Calculated properties

r2SCAN+rVV10 run on amorphous 73.4ZrO2–26.6La2O3 (mol%) (remark: a learned potential made the glass) finished: mass density ρ_m = 5.79 g/cm3
r2SCAN+rVV10 run on a-Al0.54B0.26Si0.2O0.64N0.64 (remark: a learned potential made the glass) finished: harmonic c_V at 500 K = 1.05 J/g·K, harmonic c_V at 600 K = 1.12 J/g·K